Simulation summary

[rev-vdW-DF2] Bi_2 cluster on a 1T-PtSe2 monolayer, unreacted with the surface (remark: the same calculation in r2SCAN+rVV10 missed its lab check): ΔE(upright or heaped − flat-lying) = 0.27 eV
[PBEsol] 3-atom Zn cluster on the β-Si3N4(10-10) surface terminated by 4.5 NH2 and 4.5 NH per nm², unreacted with the surface (remark: the same calculation in r2SCAN+rVV10 missed its lab check; may include a change of the surface itself): ΔE(upright or heaped − flat-lying) = 0.21 eV
[RPBE] a 2-atom Zn cluster on Al(111), unreacted with the surface (remark: the same calculation in r2SCAN+rVV10 missed its lab check): ΔE(upright or heaped − flat-lying) = 0.36 eV
[r2SCAN+rVV10] a 6-atom Pd cluster on hydroxylated monoclinic HfO2(-111), with 2.3 terminal OH and 2.3 bridging OH per nm², unreacted with the surface (remark: this method missed its lab check): ΔE(upright or heaped − flat-lying) = -1.29 eV
[PBEsol] Ru_n (n = 3) on an α-cristobalite SiO2(101) slab carrying 4.9 surface NH2 groups/nm², unreacted with the surface (remark: the same calculation in r2SCAN+rVV10 missed its lab check; may include a change of the surface itself; rests on an intact structure that is metastable against reacting with the surface; the surface is metastable, as it has a lower form): ΔE(upright or heaped − flat-lying) = 0.91 eV
[PBEsol] Mn4/Ir(111), unreacted with the surface (remark: the same calculation in r2SCAN+rVV10 missed its lab check): ΔE(upright or heaped − flat-lying) = 1.98 eV
[PBEsol] Sb_2 cluster on a 1T-HfS2 monolayer, unreacted with the surface (remark: the same calculation in r2SCAN+rVV10 missed its lab check): ΔE(upright or heaped − flat-lying) = 0.12 eV
[HSE06+D3(BJ)//r2SCAN+rVV10] Mg_4 cluster on the clean MgO(100) surface, unreacted with the surface (remark: the same calculation in r2SCAN+rVV10 missed its lab check; a larger cell may hold a lower, longer shape): ΔE(upright or heaped − flat-lying) = -0.07 eV
[r2SCAN+rVV10] Sb_6 on O-terminated TiN(111), O filling every site of the next N layer, unreacted with the surface (remark: this method missed its lab check; an idealized termination; the flat form isn't level): ΔE(upright or heaped − flat-lying) = -1.88 eV
[r2SCAN+rVV10] a 6-atom Fe cluster on bare TiC(100), unreacted with the surface (remark: this method missed its lab check; its magnetic state differs between methods): ΔE(upright or heaped − flat-lying) = 0.20 eV
[PBEsol] Re4/Mo(110), unreacted with the surface (remark: the same calculation in r2SCAN+rVV10 missed its lab check): ΔE(upright or heaped − flat-lying) = 2.21 eV
[r2SCAN+rVV10] a 5-atom Mn cluster on bare Si(100), with buckled dimers (p(2×2)), unreacted with the surface (remark: this method missed its lab check; an atom lies within the surface; may include a change of the surface itself; the flat form isn't level): ΔE(upright or heaped − flat-lying) = 1.10 eV
[r2SCAN+rVV10] Bi_5 cluster on the clean TaC(100) surface, unreacted with the surface (remark: this method missed its lab check): ΔE(upright or heaped − flat-lying) = 0.03 eV
[rev-vdW-DF2] a 3-atom Pt cluster on monolayer MoTe2, unreacted with the surface (remark: the same calculation in r2SCAN+rVV10 missed its lab check): ΔE(upright or heaped − flat-lying) = 0.01 eV
[r2SCAN+rVV10] adsorbed iron cluster of 5 atoms on single-layer WS2, unreacted with the surface (remark: this method missed its lab check; the flat form isn't level): ΔE(upright or heaped − flat-lying) = -0.92 eV
[rev-vdW-DF2] Fe_6 cluster on the clean GaAs(110) surface, unreacted with the surface (remark: the same calculation in r2SCAN+rVV10 missed its lab check; a larger cell may hold a lower, longer shape; rests on an intact structure that is metastable against reacting with the surface; the flat form may be barely stable, or a saddle; its magnetic state differs between methods; the flat form isn't level): ΔE(upright or heaped − flat-lying) = -1.54 eV
[PBEsol] m-ZrO2(-111)-supported W_5 cluster (bare support), unreacted with the surface (remark: the same calculation in r2SCAN+rVV10 missed its lab check; rests on an intact structure that is metastable against reacting with the surface): ΔE(upright or heaped − flat-lying) = -1.26 eV
[PBEsol] adsorbed magnesium cluster of 4 atoms on single-layer MoSe2, unreacted with the surface (remark: the same calculation in r2SCAN+rVV10 missed its lab check; a larger cell may hold a lower, longer shape): ΔE(upright or heaped − flat-lying) = 0.14 eV